Simulation summary

Crystal & Case & Method & Remark & C_Q(¹⁷O) [MHz] \\
\hline
low-density non-crystalline InGaZnO$_{4}$ (mass density 5.53 g/cm³) & O atom (bonded to 1 In, 1 Ga and 1 Zn; 2.54 Å from the defect) at an O vacancy (charge +2; the missing O was bonded to 2 In and 1 Ga; nearest metals In at 2.2 Å, Ga at 2.3 Å, In at 2.4 Å, In at 3.3 Å and Ga at 3.6 Å) & HSE06 on r2SCAN geometries & such values missed their lab check; a learned potential made the glass & 4.25 \\